DFT results

compound & space group & functional & remark & ΔE$_{mix}$ vs. R3 Cu$_2$Ti$_3$TeP$_6$O$_{24}$ and R3 Ag$_2$Ti$_3$TeP$_6$O$_{24}$ [meV atom⁻¹] \\
\hline
CuAgTi$_3$TeP$_6$O$_{24}$ & R3 & HSE06+D3(BJ) & doubtful: it includes the strain energy of another functional's geometry & 2.354 \\